compound	system	theory	remark	vacuum level shift relative to the unmodified surface, referenced to the electrostatic potential deep in the slab [eV]
rearranged F-containing amorphous HfO₂ after replacement of 5.0 O/nm² with 2 F each	1.20 nm² cell	HSE06//r2SCAN+rVV10	a rebuilt layer, which a real surface needn't reach; one patch of a glass that a learned potential made	0.82